Crystal, Theory, Remark, Cahill-Watson-Pohl minimum thermal conductivity at T = 300 K [W/mK], Cahill-Pohl lower limit to the thermal conductivity at high T [W/mK], Longitudinal sound velocity [km s⁻¹], Shear sound velocity [km s⁻¹]
SiN0.587 glass (2.482 g/cc), r²SCAN+rVV10, a learned potential made the glass, 1.3, 1.7, 8.49, 5.09